the aqueous conversion of [Bi(C2H5O7P2)(OH)(H2O)4]⁻ (distorted pentagonal bipyramidal, singlet, ligand bound by 2 phosphoryl O, protonated at alcohol O and phosphoryl O) to [Bi(C2H5O7P2)(OH)(H2O)2]⁻ (octahedral, singlet, ligand bound by 1 alcohol OH and 2 phosphoryl O, protonated at coordinated alcohol O and phosphoryl O) (balanced by liquid water; ligand, in any protonation state: 1-hydroxyethane-1,1-diphosphonate) was studied in PBE0-D3(BJ)/SMD//B3LYP-D4 with no outer waters (remark: not checked against measurements), where its standard Gibbs energy change at 25 °C equals 1.0 kJ/mol. the aqueous conversion of [In(C5H7O2)(OH)(H2O)3]⁺ (octahedral, singlet, ligand bound by 2 carbonyl O) to [In(C5H7O2)(OH)(H2O)4]⁺ (pentagonal bipyramidal, singlet, ligand bound by 2 carbonyl O) (balanced by liquid water; ligand, in any protonation state: acetylacetonate) was studied in r2SCAN-D4/SMD//B3LYP-D4 with no outer waters (remark: not checked against measurements), where its standard Gibbs energy change at 25 °C equals 14.5 kJ/mol. the aqueous conversion of [Ti(H3SiO4)(OH)3(H2O)2] (distorted octahedral, singlet, ligand bound by 1 O, protonated at O ×3) to [Ti(H3SiO4)(OH)3(H2O)] (trigonal bipyramidal, singlet, ligand bound by 1 O, protonated at O ×3) (balanced by liquid water; ligand, in any protonation state: silicate) was studied in PBE0-D3(BJ)/SMD//B3LYP-D4 with no outer waters (remark: not checked against measurements), where its standard Gibbs energy change at 25 °C equals -10.6 kJ/mol. Within LC-ωPBE-D3(BJ)/SMD//B3LYP-D4 with no outer waters, the aqueous conversion of [SbF2(OH)(H2O)2] (distorted square pyramidal, singlet) to [SbF2(OH)] (trigonal pyramidal, singlet) (liquid water as the balancing species) (remark: not checked against measurements) is found to have a standard Gibbs energy change at 25 °C of -21.8 kJ/mol.